First-principles data

- Mg2HfZr7Zn2 in I4mm: MS1 mean density of states in a window of roughly ±0.4 eV centred on EF 0.838 states/eV per atom
- AuSnIn₂ in Pm, No. 6: N12 mean atomic volume 24 Å³ per atom
- W2ReS5Te in Cm: LDA mean atomic volume 18 Å³ per atom
- Mg₄SSe₂Te in C2/m, No. 12: r2SCAN ΔEf -1.4 eV atom⁻¹